Ca3Mg3Ga2 (P-62m, No. 189) by GGA-PBEsol → V/N 26.0 Å3/atom
ordered Ba0.25Sr0.25Ca0.5AuZn (C2/m, No. 12) by PET-MAD-S 1.6 (machine-learned potential) → V/N 24.2 Å3/atom
TaFeIr2 (I-4m2, No. 119) by GGA-PBEsol (remark: not the ground state) → net spin moment 0.17 μB/atom
CdSnAsSb (R3m, No. 160), uniaxial strain ∥ [0001]: +3% by HSE → N(E) within ~0.2 eV of E_F 0.018 states/eV per atom, total energy per atom referenced to zero strain 5.446 meV atom⁻¹, uniaxial stress (+ tensile, − compressive) 1.762 GPa
RhPd5 (P4/mmm, No. 123), (100) in-plane biaxial strain of -1% by rev-vdW-DF2 → computed energy gap 0.00 eV
ZnMoO4 (I41/a, No. 88) by r²SCAN → electron effective mass m* 1.07 m_0
CoAgGaSe2S (P1, No. 1) by PET-OMat-S (machine-learned potential) (remark: not the ground state) → min. optical phonon freq. at Γ (imag. as negative) 40.41 cm-1
ordered Ba0.75Sr0.25HN (Imm2, No. 44) by GGA-PBEsol (remark: doubtful) → low-frequency dielectric constant 18.1
Au2Mg3 (R-3m) by MS0 → N(E) within ~0.2 eV of E_F 0.379 states/eV per atom
BaPbSe2 (R-3m, No. 166) by GLLB-SC → electron effective mass m* 0.28 m_0
Y4VP2Se (P2/m, No. 10) by BEEF-vdW → computed energy gap 0.00 eV
Sc2SnTe (C2/m, No. 12) by r²SCAN → V/N 25.8 Å3/atom
FePtAl2 (P4/mmm, No. 123) by MACE-MPA-0 (machine-learned potential) → elastic modulus C44 111.4 GPa, Poisson's ratio (Hill) 0.326, polycrystalline longitudinal sound velocity 5.845 km s⁻¹, transverse sound velocity v_t of the polycrystalline aggregate 2.968 km s⁻¹, Debye temperature from elastic wave velocities 422.0 K
RbAuF6 (R-3m, No. 166) by DFT-LDA → ⟨ε_∞⟩ 2.484, isotropically averaged refractive index n(λ → ∞) 1.576, n_e − n_o 0.038, min. optical phonon freq. at Γ (imag. as negative) -66.15 cm-1
Ba2YLuO5 (P1, No. 1) by B3LYP+SOC → energy of mixing ΔE_mix (reference states: Ba2Lu2O5 and Ba2Y2O5, both in space group Ima2) -0.027 meV atom⁻¹
ScTaP2 (R-3m, No. 166) by HSE → V/N 16.9 Å3/atom